crystal, symmetry, functional, result
K2CdBr2F2, I4/mmm, r2SCAN+rVV10, "hole effective mass in the ab plane 2.6 m_e; m*_h,∥c 8.1 m_e"
Hf2ON2, P1, r2SCAN, hole mass along an axis tilted 5° from [110] 0.96 m_e; hole mass along an axis tilted 22° from [011] 2.3 m_e; hole mass along an axis tilted 19° from [1−11] 6.7 m_e
Ca6Si6O17(OH)2, P-1, r2SCAN, m* of holes at 2° from the c-axis 1.2 m_e; hole mass 4° off the (010) normal 40 m_e
PdGa2Br4Cl4, C2/m, r2SCAN+rVV10, hole mass along an axis tilted 11° from [10−1] 6.1 m_e; hole mass along an axis tilted 21° from [101] 19 m_e; hole effective mass along b 31 m_e
Cu2PS5, P1, r2SCAN+rVV10, valence-band hole effective mass at an angle of 15° to a 1.5 m_e; hole mass along an axis tilted 15° from [111] 1.6 m_e; hole mass along an axis tilted 16° from [01−1] 5.9 m_e
β-silver vanadium trioxide, Cm, r2SCAN, m* of holes at 5° from the c-axis 5.1 m_e; hole effective mass along b 7.2 m_e; m_h at 5° to the (100) plane normal 16 m_e
Ca3AsP, P2_1/c, r2SCAN+rVV10, hole effective mass along b 0.43 m_e; m_h at 3° to the (100) plane normal 2.6 m_e; m* of holes at 3° from the c-axis 3.8 m_e
AgIn3P2Te2, P-4m2, r2SCAN+rVV10, "hole effective mass in the ab plane 0.41 m_e; m*_h,∥c 1.8 m_e"